Calculated properties

[DFT (r2SCAN)] tetragonal TiIr2Cu (#123): calculated band gap = 0.00 eV
[B1WC] Cs3RbSn4Bi2Sb2 (Cm), 1 + 1 superlattice (remark: doubtful: the step to a band edge, which was taken from another method's bands, may not hold here): calculated band gap = 0.54 eV